DFT results

an O vacancy near the interface of orthorhombic Hf0.5Zr0.5O2(100) on amorphous SiO2, 5.7 Å into the orthorhombic Hf0.5Zr0.5O2 from interface 2, at a site bonded to 2 Hf + 1 Zr | HISS (remark: one site in one model; a metastable level in HSE06; the defect moves or rebonds away from this site; a nearby site is lower; a lower state of another sort isn't counted; the same calculation in HSE06 missed its lab check) | E_t − E_V (+2/+1, o-Hf0.5Zr0.5O2): 5.89 eV